Computed values

Ti<sub>2</sub>CF<sub>2</sub>, nanosheet by MS1 → vacuum work function 4.49 eV
ordered Mg<sub>0.5</sub>Zn<sub>0.5</sub>Sc (space group P4mm, no. 99), neutral Zn-site vacancy, 32-atom host supercell, chemical potentials taken from the elemental phases by r2SCAN → formation enthalpy 1.39 eV
SrCuBiSe<sub>3</sub> (010) (space group P2<sub>1</sub>/m, no. 11), 6.1 Å slab by HISS+SOC → CBM depth below vacuum 4.10 eV
magnesium diiodide (MgI<sub>2</sub>) (space group P3m1, no. 156), S-on-I substitution (site 3 of 6), 1 of 24 replaced by r²SCAN+D4 → ΔE<sub>sub</sub> 1.74 eV
NbRh (space group Pmma) by PBEsol → density of states within about 0.4 eV of the Fermi energy 0.873 states/eV per atom
CsLiCdO<sub>2</sub> (010) (space group P-1, no. 2), 5.6 Å slab by PBEsol → surface formation energy 0.53 J/m^2
WB2 (space group R-3m), (11-20) surface, 7.5 Å film by PBEsol → density of states within about 0.2 eV of the Fermi energy 0.446 states/eV per atom
ScRuNiSi2 (space group I-4m2), (100) surface, 11.5 Å film by PBEsol → vacuum work function 4.52 eV
SrMg6La5, (001) film, about 8 Å thick ({110} on the underlying cubic axes), with Lu for the outermost La by WC → vacuum work function 3.45 eV
AuCu<sub>2</sub> (110) (space group I4/mmm, no. 139), 4.3 Å slab by r2SCAN → density of states within about 0.2 eV of the Fermi energy 0.330 states/eV per atom
ordered Cs<sub>2</sub>Te<sub>0.5</sub>Se<sub>2.5</sub> (space group Cm, no. 8) by PET-OMAD-S+D3(BJ) (machine-learned potential) → formation enthalpy -0.89 eV/atom
Ti2CuPtAl4 (space group P4/mmm) by PBEsol → theoretical energy gap 0.00 eV
boron subphosphide (B<sub>6</sub>P) (space group R-3m, no. 166) by PBEsol+D3 → hole effective mass (harmonic mean over directions) 0.721 m₀
PtAu (space group P4/nmm, no. 129), neutral Pt antisite on the Au site, periodic cell with 36 atoms by r²SCAN+rVV10 → density of states within about 0.4 eV of the Fermi energy 0.839 states/eV per atom
ZrSnS<sub>4</sub> (space group P2<sub>1</sub>/m, no. 11) by HISS → electron band mass 0.80 m₀
MnCoNi6 (space group C2/m), neutral Co vacancy, 32-atom cell, from the pure elements by HSE06 (remark: doubtful: it includes the strain energy of another functional's geometry) → formation enthalpy 1.57 eV